DFT results

Compound; Space group; Case; Theory; Remark; Ge 2p core-electron binding energy shift ΔCEBE referenced to defect-free bulk (initial-state model, mean of 3 atoms at a distance of 2.7 Å from the defect centre) [eV]; Ge 2p core-electron binding energy shift ΔCEBE referenced to defect-free bulk (initial-state model, mean of 3 atoms at a distance of 3.3 Å from the defect centre) [eV]; Ge 2p core-electron binding energy shift ΔCEBE referenced to defect-free bulk (initial-state model, mean of 5 atoms at a distance of 4.0 Å from the defect centre) [eV]; Ge 2p core-electron binding energy shift ΔCEBE referenced to defect-free bulk (initial-state model, mean of 3 atoms at a distance of 4.8 Å from the defect centre) [eV]
diamond-cubic Ge; Fd-3m; N on Ge's site next to Sn on Ge's site, at the measured lattice, charge +1; r2SCAN; "such values missed their lab check; one k-point can split like atoms by about 0.3 eV"; 1.01; 0.14; 0.29; 0.23